Calculated properties

At the LDA on r2SCAN+rVV10 geometries level, a ferroelectric Pca2_1 Hf₀.₅Zr₀.₅O₂(001) film sandwiched between Ti-terminated TiN(111) electrodes under short-circuit conditions (8 cation planes thick, ordered alloy, rock-salt TiN strained to fit the film, abrupt single-domain model, polarization counted from cubic fluorite, with Sc in place of all the outermost cations and 1/2 O removed for each outermost cation at its top interface) (remark: not checked against measurements) shows an energy difference between the polarities (polarized up minus down) of -0.49 J/m². According to PBEsol on r2SCAN+rVV10 geometries, the Mo/o-HfO₂/Mo stack in short circuit ((001)-oriented Pca2_1 film, (110)-oriented metal) (8 cation planes thick, bcc Mo strained to fit the film, abrupt single-domain model, polarization counted from cubic fluorite, with 1 O removed for each outermost cation at its top interface) (remark: not checked against measurements; an energy is sensitive to the k-mesh) has an energy difference between the polarities (polarized up minus down) of 0.37 J/m².